{"formula": "Al4TeSe2S", "sg": "P3m1", "xc": "PBE+D3(BJ)", "bulk elastic modulus [GPa]": 30}
{"formula": "La3ReO8 (lanthanum rhenium oxide)", "sg": "Cmcm", "case": "-0.5% uniaxial strain along [100]", "xc": "DFT-PBEsol", "longest Re bond length in the first coordination shell [angstrom]": 1.956, "average Poisson strain [%]": 0.203}
{"formula": "HfZrSn2O8 (hafnium zirconium tin oxide)", "sg": "C2/m", "xc": "MACE-MPA-0 (machine-learned potential)", "E_f [eV atom⁻¹]": -2.69}
{"formula": "PbAl2S4 (lead aluminum sulfide)", "sg": "Cccm", "case": "-1% biaxial strain in the (001) plane", "xc": "DFT-PBEsol", "cell parameter a [angstrom]": 5.857, "lattice constant b [angstrom]": 10.19, "unit-cell parameter c [angstrom]": 10.43, "density [g/cm3]": 4.158, "⟨dNN⟩ [angstrom]": 2.363, "shortest bond length from Al to its first coordination sphere [angstrom]": 2.239, "observed": "unstrained PbAl2S4 (tetragonal): density = 4.08 g/cm³ (X-ray density)"}